DFT results

tetragonal Zr4PdAg (P4/mmm), neutral Pd antisite on the Zr site (PdZr) (13-fold site), supercell size: 24 atoms, reference: pure elements | r²SCAN | energy of formation: 0.61 eV
MgMoPt6 (P4/mmm), neutral Pt vacancy (next to 4 Mo and 8 Pt), 32-atom cell, from the pure elements | HSE06 (remark: doubtful: it includes the strain energy of another functional's geometry) | energy of formation: 1.87 eV
triclinic HfTi2O6 (P1), neutral vacant O site (VO) (site 1 of 6), supercell size: 36 atoms, reference: pure elements | r2SCAN+rVV10 | energy of formation: 5.51 eV
tetragonal ordered In0.2Ga0.4Al0.4P (I-4m2), neutral Cu at an interstitial site (Cu_i), supercell size: 30 atoms, reference: pure elements | r²SCAN | energy of formation: 2.17 eV
rhombohedral Mg2CoWO6 (R3), neutral Li at an interstitial site (Li_i), supercell size: 40 atoms, reference: pure elements | r²SCAN | energy of formation: -0.48 eV
tetragonal Ca2Zn3Ga4Al (P-4m2), neutral vacant Ca site (VCa), supercell size: 40 atoms, reference: pure elements | HSE06 (remark: doubtful: it includes the strain energy of another functional's geometry) | energy of formation: 2.80 eV
tetragonal La2PtZn3Ga4 (P-4m2), neutral vacant Zn site (VZn) (5-fold site), supercell size: 40 atoms, reference: pure elements | r²SCAN | energy of formation: 1.24 eV
Ni9SiSb2 (P4/mmm), neutral Sb vacancy, 48-atom cell, from the pure elements | PET-OMAD-S (machine-learned potential) | energy of formation: 2.11 eV
monoclinic Pt5NiGeSi2 (Cm), neutral vacant Pt site (VPt) (11-fold site), supercell size: 27 atoms, reference: pure elements | HSE06 (remark: doubtful: it includes the strain energy of another functional's geometry) | energy of formation: 1.01 eV
rhombohedral Li4RuH6 (R-3c), neutral Ru antisite on the Li site (RuLi) (8-fold site), supercell size: 44 atoms, reference: pure elements | MACE-MPA-0 (machine-learned potential) | energy of formation: 3.82 eV
CaLaCo4 (F-43m), neutral Ca-on-Co antisite, 24-atom cell, from the pure elements | MACE-MPA-0 (machine-learned potential) | energy of formation: 1.99 eV
ZrTiV2Si8 (P1), neutral Si vacancy (next to 6 Si, 2 Ti, 2 V and 2 Zr), 36-atom cell, from the pure elements | HSE06 (remark: doubtful: it includes the strain energy of another functional's geometry) | energy of formation: 0.22 eV